Crystal  Space group  System  Method  Remark  Result
aqueous conversion of [GeF2(H2O)] (trigonal pyramidal, singlet) to [GeF2(H2O)2] (seesaw, singlet)  -  H₂O(l) used to balance the equation  PBE0-D3(BJ)/SMD//B3LYP-D4 with no outer waters  not checked against measurements  standard Gibbs energy change at 25 °C 14.6 kJ/mol
HfZrO4  #7  scandium–nitrogen defect pair (Sc_Hf–N_O), polar orthorhombic phase, Hf and Zr in alternate (001) planes, charge +3, spin 1/2, on the O site with 2 Hf and 1 Zr at a mean 2.11 Å, about C1 symmetry, nucleus: Sc with 6 O at 1.96 to 2.25 Å and 1 N at 2.29 Å, part of the defect, 2.29 Å from the atom with the most spin  PBEsol on HSE06 geometries  not checked against measurements  quadrupole coupling eQVzz/h of ⁴⁵Sc -31.3 MHz